DFT results

Task: estimate the HSE06 on r2SCAN geometries result for an O atom (bonded to 1 In and 2 Ga; 2.97 Å from the defect) at an O vacancy (charge +2; the missing O was bonded to 2 In and 1 Ga; nearest metals In at 1.9 Å, In at 2.5 Å, Ga at 2.7 Å, Ga at 3.4 Å and In at 3.8 Å) in low-density a-InGaZnO4 model with ρ = 4.75 g·cm⁻³ (remark: such values missed their lab check; a learned potential made the glass).
Answer: C_Q (e²qQ/h) of ¹⁷O 5.01 MHz

Q: What does r2SCAN with semicore states give for an O atom (bonded to 1 In and 3 Zn at 1.93 to 2.15 Å) in amorphous indium-zinc oxide (1:3 In:Zn) (pristine, quenched model 1) (remark: such values missed their lab check; a learned potential made the glass)?
A: The C_Q (e²qQ/h) of ¹⁷O is 1.77 MHz.

Task: estimate the HSE06 on r2SCAN geometries result for an O atom (bonded to 2 In and 2 Ga; 3.55 Å from the defect) at an O vacancy holding two H (charge +2; as one H on metal and a hydroxyl; the missing O was bonded to 3 Ga; nearest metals Ga at 1.8 Å, Ga at 2.4 Å, Ga at 2.8 Å, Ga at 2.9 Å and Ga at 3.1 Å) in amorphous In-Ga-Zn oxide (In:Ga:Zn = 1:4:1) (remark: such values missed their lab check; a learned potential made the glass; the sign means little, as η is near 1).
Answer: C_Q (e²qQ/h) of ¹⁷O -2.21 MHz

Q: What does r2SCAN with semicore states give for an O atom (bonded to 2 Ga and 1 Zn at 1.82 to 1.95 Å) in amorphous oxide with a metal composition of In:Ga:Zn = 5:1:6 (pristine, quenched model 4) (remark: such values missed their lab check; a learned potential made the glass)?
A: The C_Q (e²qQ/h) of ¹⁷O is 5.21 MHz.